Ruthenium at the germanium position (Ru_Ge) in rutile germanium(IV) oxide (#136) was studied in HSE, where its zero-phonon transition energy for electron capture by the q = +1 defect equals 2.87 eV, its lattice reorganization energy λ (e⁻ capture, initial q = +1) equals 0.72 eV, its average phonon energy for electron capture in charge state +1 equals 85 meV, its lower limit on the Huang–Rhys factor for electron capture by a center of charge +1 equals 8.5, its classical barrier for electron capture by multiphonon emission at a center of charge +1 equals 1.60 eV and its PL peak position for radiative electron capture by the +1 charge state equals 2.15 eV.